First-principles data

## Me-amd* on Al-terminated Ni2Al3(10-11), 1.93 nm² cell, Me-amd: N,N'-dimethylacetamidinate
RPBE//rev-vdW-DF2 results
remark: not checked against measurements
mean formation energy per adsorbate at 3.6 per nm², referenced to CH4(g), NH3(g) and H2(g): 4.74 eV

## adsorbate layer of N(CH3)2 on NiAl(100) with Al termination, 1.0 nm² cell
rev-vdW-DF2 results
remark: not checked against measurements
mean formation energy per adsorbate at 1.0 per nm², referenced to CH4(g), NH3(g) and H2(g): 0.38 eV
mean formation energy per adsorbate at 2.0 per nm², referenced to CH4(g), NH3(g) and H2(g): 0.39 eV
mean formation energy per adsorbate at 3.0 per nm², referenced to CH4(g), NH3(g) and H2(g): 0.46 eV
mean formation energy per adsorbate at 4.0 per nm², referenced to CH4(g), NH3(g) and H2(g): 0.53 eV
mean formation energy per adsorbate at 5.0 per nm², referenced to CH4(g), NH3(g) and H2(g): 0.66 eV
mean formation energy per adsorbate at 6.0 per nm², referenced to CH4(g), NH3(g) and H2(g): 1.15 eV

## O* on Al/Cu-terminated η2-CuAl(001) (b < c < a), 1.23 nm² cell
rev-vdW-DF2 results
remark: not checked against measurements; the surface itself rearranges; at best metastable in rev-vdW-DF2; may be far too high, as forms that rebuild the surface were set aside
mean energy of formation per adsorbate from O2(g) at 10.6 per nm²: -3.87 eV

## CH3CH(CH2)CH3 adlayer on Al-terminated D0₂₃ ZrAl3(110), 1.47 nm² cell
RPBE//rev-vdW-DF2 results
remark: not checked against measurements
mean energy of formation per adsorbate from CH4(g) and H2(g) at 0.7 per nm²: 3.08 eV
mean energy of formation per adsorbate from CH4(g) and H2(g) at 1.4 per nm²: 3.11 eV
mean energy of formation per adsorbate from CH4(g) and H2(g) at 2.0 per nm²: 3.11 eV
mean energy of formation per adsorbate from CH4(g) and H2(g) at 2.7 per nm²: 3.14 eV
mean energy of formation per adsorbate from CH4(g) and H2(g) at 3.4 per nm²: 3.21 eV
mean energy of formation per adsorbate from CH4(g) and H2(g) at 4.1 per nm²: 3.32 eV